HSE06 + spin-orbit coupling predicts that electrons in Sr2MgMoO6 in I4/m has a peak relaxation-time-normalized power factor at 300 K of 19 ×10¹⁰ W/(m K² s), a peak relaxation-time-normalized power factor at 600 K of 47 ×10¹⁰ W/(m K² s) and a peak relaxation-time-normalized power factor at 900 K of 62 ×10¹⁰ W/(m K² s).
r2SCAN meta-GGA gives YNbO2(TeO3)2 in Cmce a volume per atom of 14 Å³ per atom.
r2SCAN+rVV10 predicts that ordered Cs0.5Rb1.5Se in Pmc2_1 (remark: without LO-TO splitting) has a top zone-centre optical mode of 125 cm⁻¹.
HSE06 hybrid DFT predicts that Sc 2p3/2 in Sc5CuSe8 in F-43m has a VBM-referenced binding energy (BE) of 399.33 eV.
r2SCAN meta-GGA gives AlTi2N MAX phase (evaluated at temperature T = 600 K) a heat-carrier mean free path (median) of 22 nm, a median heat-carrier speed of 3.8 km/s and a median phonon lifetime (heat-carrying modes) of 5.6 ps.
r2SCAN+rVV10 predicts that CsDyCdSe3 in Cmcm has a √⟨u_a²⟩ of Cs at 298 K of 0.142 Å, an RMS atomic displacement (Cs, b axis, 298 K) of 0.131 Å, a 298 K rms displacement ⟨u_c²⟩^(1/2) of cesium atoms of 0.184 Å, a √⟨u_a²⟩ of Dy at 298 K of 0.091 Å, an RMS atomic displacement (Dy, b axis, 298 K) of 0.123 Å and a 298 K rms displacement ⟨u_c²⟩^(1/2) of dysprosium atoms of 0.094 Å.
r2SCAN meta-GGA predicts that L10 GaMn in P4/mmm has a thermal expansion coefficient along the a axis at 300 K of 18.8 ×10⁻⁶ K⁻¹, a linear thermal expansion coefficient α_b at 300 K of 18.8 ×10⁻⁶ K⁻¹ and a c-axis CTE at 300 K of 12.8 ×10⁻⁶ K⁻¹.
r2SCAN meta-GGA gives ZrSr4N4 in P-1 an isochoric specific heat capacity (298 K) of 0.389 kJ/(kg K).
r2SCAN meta-GGA gives Pb2NbO2(SeO3)2Cl in P21 a refractive index for light polarized at θ = 71° from z and φ = 180° from x of 1.945, a refractive index for light polarized at θ = 19° from z and φ = 0° from x of 2.077 and a refractive index for light polarized along the b axis of 2.146.
r2SCAN meta-GGA gives RbBa2N15 in P2/c a volume per atom of 16 Å³ per atom.
r2SCAN and r2SCAN+rVV10 predicts that AlInSe3 in Cmc2_1 (remark: signs depend on the cell's orientation) has an ionic Pockels tensor component r23^ion of -2.30 pm/V, an ionic Pockels tensor component r33^ion of -0.50 pm/V, an ionic Pockels tensor component r13^ion of -0.64 pm/V, an ionic Pockels tensor component r42^ion of 0.07 pm/V and an ionic Pockels tensor component r51^ion of 0.69 pm/V.
r2SCAN meta-GGA gives LaRhSi2 in Cmcm an energy below which phonons contribute half of the electrical resistivity at 77 K of 11 meV.
When InAgTe2 (I-42d) is measured, the bulk modulus is 29.6 GPa (chalcopyrite). r2SCAN+rVV10 gives InAgTe2 in I-42d a dω/dP of the highest-frequency phonon of 5.9 cm-1/GPa, a Grüneisen parameter γ_i of the highest-wavenumber mode of 1.60, a minimum phonon Gruneisen parameter with a low-frequency cutoff of 50 cm-1 of -1.2 and a K_0 of 45 GPa.
HSE06 + spin-orbit coupling gives conduction electrons in CaBaSiS4 in P2_1/m a thermopower at 300 K for a doping level of 1e+18 cm⁻³ of -466 μV/K, a thermopower at 300 K for a doping level of 1e+19 cm⁻³ of -271 μV/K, a thermopower at 300 K for a doping level of 1e+20 cm⁻³ of -103 μV/K and a thermopower at 300 K for a doping level of 1e+21 cm⁻³ of -27 μV/K.
r2SCAN meta-GGA gives NH6AsO4 in I-42d (remark: has imaginary modes; without LO-TO splitting) a top zone-centre optical mode of 3438 cm⁻¹.
r2SCAN + spin-orbit coupling predicts that holes in K2Mg(CO3)2 in R-3m has a peak relaxation-time-normalized power factor at 300 K of 9.1 ×10¹⁰ W/(m K² s), a peak relaxation-time-normalized power factor at 600 K of 18 ×10¹⁰ W/(m K² s) and a peak relaxation-time-normalized power factor at 900 K of 27 ×10¹⁰ W/(m K² s).